Simulation summary

tetragonal VRh<sub>2</sub>Pt (P4/mmm)
functional: DFT (r2SCAN)
atomic volume: 13.8 A^3/atom

Sr2Mg2GeSi (P-6m2)
functional: DFT (r2SCAN)
atomic volume: 27.0 A^3/atom

La3Al4Si6 (P-3m1)
functional: DFT (r2SCAN)
atomic volume: 21.8 A^3/atom

orthorhombic Sr<sub>3</sub>Au<sub>3</sub>Zn<sub>8</sub> (Immm)
functional: DFT (r2SCAN)
atomic volume: 20.5 A^3/atom